Calculated properties

At the AFQMC on cohesion (against r²SCAN) level, CsRbO (space group F-43m) shows a change in cohesive energy on going from DFT to auxiliary-field QMC of 0.05 eV/atom. At the AFQMC on cohesion (against r²SCAN) level, rhombohedral Al4C3 (space group R-3m) shows a change in cohesive energy on going from DFT to auxiliary-field QMC of -0.04 eV/atom. At the AFQMC on cohesion (against r²SCAN) level, InGaN2 (space group I-42d) shows a change in cohesive energy on going from DFT to auxiliary-field QMC of 0.12 eV/atom. According to AFQMC on cohesion (against r²SCAN), Li2PbMgO4 (space group I-4m2) has a change in cohesive energy on going from DFT to auxiliary-field QMC of 0.10 eV/atom. At the AFQMC on cohesion (against r²SCAN) level, CaZnH4 (space group I-42m) shows a change in cohesive energy on going from DFT to auxiliary-field QMC of -0.08 eV/atom. According to AFQMC on cohesion (against r²SCAN), Ni2In-type strontium dihydride has a change in cohesive energy on going from DFT to auxiliary-field QMC of -0.06 eV/atom. At the AFQMC on cohesion (against r²SCAN) level, BaBe3O4 (space group P-62c) shows a change in cohesive energy on going from DFT to auxiliary-field QMC of -0.11 eV/atom. At the AFQMC on cohesion (against r²SCAN+rVV10) level, rock-salt rubidium hydride (space group Fm-3m) shows a change in cohesive energy on going from DFT to auxiliary-field QMC of -0.02 eV/atom. At the AFQMC on cohesion (against r²SCAN+rVV10) level, CsCl-type TlI (space group Pm-3m) shows a change in cohesive energy on going from DFT to auxiliary-field QMC of 0.01 eV/atom. According to AFQMC on cohesion (against r²SCAN), BaZnH4 (space group F-43m) has a change in cohesive energy on going from DFT to auxiliary-field QMC of -0.09 eV/atom. At the AFQMC on cohesion (against r²SCAN) level, AlPO4 (aluminium orthophosphate) (space group I-4) shows a change in cohesive energy on going from DFT to auxiliary-field QMC of -0.02 eV/atom. According to AFQMC on cohesion (against r²SCAN), B3PO3 (space group Amm2) has a change in cohesive energy on going from DFT to auxiliary-field QMC of -0.09 eV/atom. At the AFQMC on cohesion (against r²SCAN+rVV10) level, RbLiSe (space group P4/nmm) shows a change in cohesive energy on going from DFT to auxiliary-field QMC of -0.02 eV/atom. According to AFQMC on cohesion (against r²SCAN), α-PbO2-type magnesium dihydride has a change in cohesive energy on going from DFT to auxiliary-field QMC of -0.01 eV/atom. At the AFQMC on cohesion (against r²SCAN) level, BeB2C2 (space group Cc) shows a change in cohesive energy on going from DFT to auxiliary-field QMC of -0.18 eV/atom. At the AFQMC on cohesion (against r²SCAN) level, CdSb2O6 (space group P-31m) shows a change in cohesive energy on going from DFT to auxiliary-field QMC of -0.03 eV/atom. According to AFQMC on cohesion (against r²SCAN), NaHF2 (space group I4/mcm) has a change in cohesive energy on going from DFT to auxiliary-field QMC of 0.00 eV/atom. According to AFQMC on cohesion (against r²SCAN), BeBCN3 (space group P2_1/m) has a change in cohesive energy on going from DFT to auxiliary-field QMC of -0.08 eV/atom. According to AFQMC on cohesion (against r²SCAN+rVV10), anti-K2NiF4-type Ba4Sb2O has a change in cohesive energy on going from DFT to auxiliary-field QMC of -0.29 eV/atom. According to AFQMC on cohesion (against r²SCAN), AlSb (space group F-43m) has a change in cohesive energy on going from DFT to auxiliary-field QMC of 0.14 eV/atom.